## gaseous PbBr, name: lead monobromide
B2GP-PLYP-D3(BJ)//ωB97X-D3(BJ) results
remark: not checked against measurements
IP_vert: 7.32 eV
adiabatic IP: 7.27 eV
vertical electron affinity: 1.07 eV
adiabatic electron affinity Eea: 1.24 eV
anion VDE: 1.29 eV